First-principles data

Task: estimate the HSE06 result for Fe2O3 (ferric oxide) (#12).
Answer: calculated minimum vertical gap between the valence and conduction bands 3.21 eV and calculated density 4.81 g/cc
Measurements on Fe2O3 (corundum, R-3c) find a smallest direct gap of 2.58 eV (photoelectrochemical spectral response). Measurements on Fe2O3 (hematite, R-3c) find a density of 5200 kg/m³ (293 K).

Q: What does r²SCAN give for Ag2WS4 (silver tungsten sulfide) (#112)?
A: The calculated density is 4.31 g/cc, the energy above the convex hull of competing phases is 76 meV per atom and the E_coh is 4.02 eV atom⁻¹.

Task: estimate the r²SCAN result for GaCo2Nb3 (#227).
Answer: average volume per atom 15 Å³ per atom

Q: What does GGA-PBE give for MnAg2TeO6 (#14)?
A: The calculated density is 7.10 g/cc and the E_coh is 3.73 eV atom⁻¹.

Q: What does r²SCAN give for AgCsAs2O6 (#1)?
A: The average volume per atom is 18 Å³ per atom.

Task: estimate the r2SCAN+U, by a search for non-collinear orders result for MoOsNaO6 (#143).
Answer: net moment μ_net with unconstrained spin directions 0.00 μB per formula unit

Task: estimate the r2SCAN+rVV10 result for TiPdF8 (#5).
Answer: net magnetic moment μ 0.0 Bohr magnetons per atom

Task: estimate the r2SCAN+U result for Co8Ba8O23 (#8).
Answer: calculated density 6.18 g/cc and energy above the convex hull of competing phases 20 meV per atom

Q: What does GGA-PBE give for Cu3FeS4 (P21/m)?
A: The maximum on-site magnetic moment is 2.75 Bohr magnetons, the magnetisation μ_0M is 0.00 T, the absolute value of the spin polarization at E_F is 0.0 % and the energy by which FM order is favored over the best competing order is -208 meV per magnetic atom.

Task: estimate the HSEsol result for Au2TlCsBr6 (#119).
Answer: E_form -0.7 eV atom⁻¹

Q: What does r²SCAN give for LiTi5Ga3 (P63/mcm)?
A: The E_form is -0.4 eV atom⁻¹.

Task: estimate the BEEF-vdW result for KFeO2 (Ima2).
Answer: calculated minimum vertical gap between the valence and conduction bands 1.96 eV

Q: What does r2SCAN+U give for Co3TiO6 (R3)?
A: The average volume per atom is 10 Å³ per atom.

Q: What does r2SCAN+rVV10 give for Mn3O2Cl2 (R-3m)?
A: The E_form is -1.7 eV atom⁻¹.

Task: estimate the r2SCAN+U result for Sr2NiMnO6 (Fm-3m).
Answer: net magnetic moment μ 0.3 Bohr magnetons per atom

Task: estimate the r²SCAN result for ZnKP (#187).
Answer: net magnetic moment μ 0.0 Bohr magnetons per atom

Q: What does HSE06 give for LuNaTe2 (#164)?
A: The calculated band gap is 1.9 eV.

Task: estimate the r²SCAN result for NdFeO3 (neodymium orthoferrite) (#167) (remark: 4f levels left out).
Answer: calculated band gap 1.7 eV
In experiments on NdFeO3 (orthorhombic, Pnma), the optical gap is 2.06 eV.

Task: estimate the r2SCANh result for LiScO2 (R-3m).
Answer: E_form -3.2 eV atom⁻¹

Q: What does r²SCAN give for PdK2Te2 (#36)?
A: The E_form is -0.9 eV atom⁻¹.

Task: estimate the r²SCAN result for Ba10O (#81) (treated as non-magnetic).
Answer: E_form -0.5 eV atom⁻¹

Task: estimate the r²SCAN result for TcNb (#221).
Answer: calculated density 9.90 g/cc, energy above the convex hull of competing phases -137 meV per atom, E_coh 6.77 eV atom⁻¹ and DOS at E_F 0.27 per eV per atom

Task: estimate the r2SCAN+rVV10 result for LiFe2RuO6 (R3).
Answer: net magnetic moment μ 0.7 Bohr magnetons per atom

Q: What does an optimally tuned hybrid with spin-orbit coupling give for HgSrO2 (#166)?
A: The calculated band gap is 4.8 eV.

Q: What does a learned potential give for CoScSi2 (#63)?
A: The ΔE (lowest other structure found in a search minus this crystal, both relaxed by MLIP only) is -69 meV per atom.

Q: What does r²SCAN give for CaHgTl (P63mc)?
A: The E_form is -0.4 eV atom⁻¹.

Q: What does r2SCAN+rVV10 give for MgCu2GeSe4 (#82)?
A: The average volume per atom is 22 Å³ per atom.

Q: What does HSE06 give for ordered Cs1.5Li1.5As (#166)?
A: The calculated minimum vertical gap between the valence and conduction bands is 2.17 eV.

Q: What does GGA-PBE give for Bi2O3 (bismuth oxide) (#56)?
A: The E_form is -1.2 eV atom⁻¹.
In experiments on Bi2O3 (monoclinic, P21/c), the formation enthalpy is -574 kJ/mol (298 K).

Task: estimate the r²SCAN result for UFe2SiC (Cmcm).
Answer: E_form -0.3 eV atom⁻¹

Q: What does r2SCAN+rVV10 give for defect chalcopyrite cadmium thioaluminate?
A: The E_form is -1.2 eV atom⁻¹.

Q: What does HSE06 give for AlCsF3 (#225)?
A: The calculated band gap is 5.1 eV.